Task: estimate the r²SCAN+rVV10 result for 119Sn Mössbauer spectroscopy of rhombohedral SbSn₃Te₄Y₈ (space group R3̄m).
Answer: isomer shift against CaSnO3 or SnO2 (Sn) 1.86 mm/s, quadrupole splitting (Sn) -0.10 mm/s, field gradient Vzz (Sn) 1.15 ×10²¹ V/m² and field gradient's asymmetry (Sn) 0.28